First-principles data

Ge–Ge bond scission by HF2⁻ in water for the germanium model cluster Ge(GeH3)2F–GeH3, 3 additional explicit water molecules, 1 M etchant, associative mechanism | ωB97M-V/SMD//B3LYP-D4 (remark: this method missed its lab check; no saddle was found, so a constrained structure stands in for it) | electronic energy of the first transition state relative to the separated reactants (Ge-F forms): -12.8 kJ/mol
ZrO2(-111) (monoclinic, hydroxylated, bridging OH at 4.5 nm⁻²), Zr atom (in C6H17N2OZr; bonded to 2 N and O, and to 2 O of the surface) of the adsorbed product of the step O-Zr(NEtMe)3* + H2O → O-Zr(NEtMe)2(OH)* + HNEtMe (earlier: Zr(NEtMe)4 binds at O-H and loses NEtMe as HNEtMe), adsorbed at an areal density of 0.75/nm² | PBEsol ΔSCF on r²SCAN+rVV10 geometries (remark: not checked against measurements; the product may have lower forms; less sure for a transition metal in a compound) | core-level Zr 3d5/2 binding-energy shift (relative to Zr bonded to 4 N in gaseous Zr(NEtMe)4): 0.44 eV
gas-phase reaction EtCpH → EtCp + H, EtCpH: 1-ethylcyclopentadiene | a collision-limit estimate on r²SCAN-D4//PBE0-D3(BJ) with Lindemann falloff (remark: not checked against measurements) | log10 of an upper bound on the rate constant in s⁻¹ (300 °C, in 100 Pa of N2): -11.9
adsorbed Ru cluster of size n = 6 on Ir(111), prior to any reaction with the substrate | RPBE (remark: the same calculation in r2SCAN+rVV10 missed its lab check; the program warned about an electronic state; its magnetic state differs between methods) | energy of the heaped or upright form less the flat-lying form: 0.97 eV
diamond cubic Si (space group Fd-3m), Ge on Si's site next to interstitial Na, charge +1, atom: Na with 1 Ge at 2.51 Å and 9 Si at 2.51 to 2.79 Å, part of the defect | r²SCAN ΔSCF (remark: such values missed their lab check, which had only other elements; one k-point can split like atoms by about 0.3 eV) | core-level Na 1s binding-energy shift (relative to interstitial Na at charge +1): 0.03 eV | initial-state part of the Na 1s shift (relative to interstitial Na at charge +1): 0.00 eV | final-state (screening) part of the Na 1s shift (relative to interstitial Na at charge +1): 0.03 eV
gas-phase electron-impact dissociative ionization e + SiClBrI2 → SiClBrI⁺ + I + 2e | ωB97M-V//ωB97X-D3(BJ) (remark: not checked against measurements) | thermochemical threshold energy at 0 K: 10.39 eV
α-quartz SiO2(0001) with 9.7 geminal silanols per nm², etch step (*O)2SiF2 + HF(g) → (*O)SiF3 + *OH (HF breaking the Si-O back bond), 1.44 nm² cell | transition-state theory on HSE06-D3(BJ)//r²SCAN+rVV10 (remark: r2SCAN+rVV10 missed its lab check on barriers; a higher saddle may lie on the way) | log10 of the rate of crossing the barrier in s⁻¹ (from the gas at 1 Torr, per free site, 25 °C): -13.7 | log10 of the rate of crossing the barrier in s⁻¹ (from the gas at 1 Torr, per free site, 250 °C): -6.9 | log10 of the rate of crossing the barrier in s⁻¹ (from the gas at 1 Torr, per free site, 600 °C): -3.2 | log10 of the rate constant of crossing the barrier in s⁻¹ (from the adsorbed state, 25 °C): -13.5 | log10 of the rate constant of crossing the barrier in s⁻¹ (from the adsorbed state, 250 °C): -2.5 | log10 of the rate constant of crossing the barrier in s⁻¹ (from the adsorbed state, 600 °C): 3.3
stepped 4H-SiC(000-1) surface with bilayer steps, H-terminated except at the reaction site, reaction F* + H* → HF(g) (recombinative desorption) at an atom of a step's edge and the lower terrace's nearest (Si-F and C-H), lateral cell area of 2.62 nm² | transition-state theory on RPBE//r²SCAN+rVV10 (remark: r2SCAN+rVV10 missed its lab check on barriers; a state with two lone dangling bonds may have a lower, spin-polarized form; the products lie above the transition state; the saddle may be that of another motion) | log10 of the rate constant of crossing the barrier in s⁻¹ (1100 °C): -2.5 | log10 of the rate constant of crossing the barrier in s⁻¹ (1350 °C): 0.1 | log10 of the rate constant of crossing the barrier in s⁻¹ (1600 °C): 2.0
the gas-phase dissociative ionization e⁻ + AlH2(NEt2) → AlH(NEt2) + H⁺ + 2 e⁻ | CCSD(T)//ωB97X-D3(BJ) (remark: not checked against measurements) | thermochemical threshold energy at 0 K: 17.26 eV
gas-phase dissociative ionization e⁻ + HfCl3(NEtMe) → HfCl3⁺ + NEtMe + 2 e⁻ | r²SCAN-D4//ωB97X-D3(BJ) (remark: not checked against measurements) | thermochemical threshold energy at 0 K: 11.81 eV
pristine Co(0001), reaction MoO2Cl2 → MoO2Cl* + Cl* at a full inhibitor layer of (dimethylamino)trimethylsilane (bound by SiMe3(NMe2) → SiC5H14N* + ½ H2; 2.0 per nm²), less one molecule per cell,, slab cell with a surface area of 1.47 nm² | rev-vdW-DF2//r²SCAN+rVV10 (remark: not checked against measurements) | reaction energy (from the separated reactants to the adsorbed products): -2.99 eV
Br atom elimination from PFBr2 upon gas-phase electron capture to leave the PFBr⁻ anion | B2GP-PLYP-D3(BJ)//ωB97X-D3(BJ) (remark: not checked against measurements) | thermochemical threshold energy at 0 K: 1.44 eV